Computed values

r2SCAN gives hydrogen interstitial (H_i) in amorphous In-Hf oxide with In:Hf = 5:1 (sample #6, 155 atoms) (remark: a learned potential made the glass; not checked against measurements) a mean energy over all O sites, relative to the most stable form found (charge +1) of 1.14 eV and a standard deviation of the energy over all O sites (charge +1) of 0.38 eV.

DD-PBE0 on HSE06 geometries predicts that a complex of substitutional Sc on the Hf site and substitutional Sn on the Hf site in monoclinic hafnium oxide (P2_1/c, #14) (charge 0, spin 1/2, about C1 symmetry, nucleus: Hf with 7 O at 2.03 to 2.21 Å, 2.14 Å from the atom with the most spin) has a net spin on the atom (in its Voronoi cell) of -0.013 electrons.

r2SCAN ΔSCF on r2SCAN+rVV10 geometries predicts that a Cl atom (in Cl4Ta; bonded to Ta; one of 2 alike) of reacted TaCl5 (split into Cl4Ta (on In and O) and Cl (on In)) on In2O3(111) (bixbyite, clean surface) (surface concentration Γ = 0.56 nm⁻²) (remark: its lab check passed, but had no case like this; other products may be lower) has a core-level Cl 2p3/2 binding energy (from the vacuum level of the adsorbate-free surface, calibrated to one measured line) of 203.83 eV.

r2SCAN+rVV10 gives acetic acid adsorbed on fluorinated anatase TiO2(001), with 4.7 terminal F per nm² (not dissociated, surface concentration 0.78E14 cm-2) (remark: the real surface's reconstruction is left out) a net Bader charge on the adsorbate of 0.14 e and a vacuum level shift on adsorption of -1.09 eV.